First-principles data

| crystal | space group | experimental value | method | remark | result |
|---|---|---|---|---|---|
| SrAuBi | P63mc | - | GGA-PBE | - | calculated bandgap 0.00 eV |
| Na9Ir2O9 | P-1, #2 | - | r²SCAN | - | volume 13.5 Å^3/atom |
| BaZnAsF | P4/nmm, #129 | - | HSE | - | calculated bandgap 1.00 eV |
| Tb2O3 | R-3c, #167 | - | r²SCAN | 4f moments left out | net magnetic moment μ 0.00 μB/atom |
| Mg3W2Cl12 | P-31m, #162 | - | r2SCAN+rVV10 | - | site magnetic moment (max.) 1.70 μB; saturation magnetization 0.00 T |
| Mg3AsP | P-3m1, #164 | - | r²SCAN | - | mass per unit volume 2.93 g/cm3; energy relative to the most stable decomposition products 39 meV/atom; cohesive energy per atom 3.05 eV per atom |
| BaCrO3Cl2 | P1 | - | r2SCAN+rVV10 | - | ΔHf -2.22 eV per atom |
| Rb2FeCrF6 | I4/mmm, #139 | - | r2SCAN+U | - | site magnetic moment (max.) 3.40 μB; saturation magnetization 0.00 T; energy of the lowest non-ferromagnetic order relative to the ferromagnetic state -13 meV per magnetic atom |
| Sr3GaN3 | P6_3/m, #176 | - | r2SCAN+rVV10 | - | ΔHf -0.86 eV per atom |
| Bi2GeTe4 | R-3m | band gap = 0.2 eV (0 K) | HSE | - | calculated bandgap 1.06 eV |
| Fe7NiN2 | P4mm, #99 | - | r²SCAN | - | net magnetic moment μ 1.99 μB/atom |
| Cs2PdBr4F2 | I4/mmm, #139 | - | HSE | - | calculated Eg (direct) 2.01 eV |